{"compound": "a-InGaZnO4 (cooling rate 270 K/ps)", "system": "O atom (bonded to 2 In and 1 Zn at 1.93 to 2.07 Å), pristine, quenched model 8", "method": "r²SCAN with semicore states", "remark": "such values missed their lab check; a learned potential made the glass", "oxygen-17 quadrupolar coupling C_Q [MHz]": 4.37}